Simulation summary

Calculations on the fluorine–carbon complex (F_i–C_Ge) in diamond-cubic Ge (using measured cell parameters, net charge +1) with r²SCAN (remark: such values missed their lab check; one k-point can split like atoms by about 0.3 eV) yield an initial-state chemical shift of the germanium 2p binding energy for one atom 1.3 Å from the centre of the defect, referenced to the perfect lattice of 1.19 eV, an initial-state Ge 2p BE shift vs. the perfect crystal (avg. of 2 atoms, 2.5 Å from defect center) of 0.69 eV, a germanium 2p initial-state core-level shift (CLS) in binding energy with respect to the pristine crystal, for the one atom with the lower value among 2 inequivalent types 3.3 Å from the center of the defect of 0.52 eV, a Ge 2p BE(defective) − BE(pristine), initial state only, single atom, higher-valued of 2 kinds of site at 3.3 Å from the defect centre of 0.90 eV, an initial-state Ge 2p BE shift vs. the perfect crystal (avg. of 2 atoms, 3.4 Å from defect center) of 0.30 eV and an initial-state Ge 2p BE shift vs. the perfect crystal (avg. of 2 atoms, 3.5 Å from defect center) of 0.31 eV. Calculations on the oxygen–phosphorus complex (O_i–P_Ge) in zinc-blende SiGe (chemically ordered alloy, defect charge +1) with r²SCAN (remark: such values missed their lab check; one k-point can split like atoms by about 0.3 eV) yield an initial-state chemical shift of the germanium 2p binding energy for one atom 3.2 Å from the centre of the defect, referenced to the perfect lattice of 0.30 eV, an initial-state Ge 2p BE shift vs. the perfect crystal (avg. of 2 atoms, 3.4 Å from defect center) of 0.17 eV, an initial-state chemical shift of the germanium 2p binding energy for one atom 3.5 Å from the centre of the defect, referenced to the perfect lattice of 0.39 eV, an initial-state chemical shift of the germanium 2p binding energy for one atom 3.6 Å from the centre of the defect, referenced to the perfect lattice of 0.39 eV, an initial-state chemical shift of the germanium 2p binding energy for one atom 4.6 Å from the centre of the defect, referenced to the perfect lattice of 0.30 eV and an initial-state Ge 2p BE shift vs. the perfect crystal (avg. of 2 atoms, 4.7 Å from defect center) of 0.32 eV.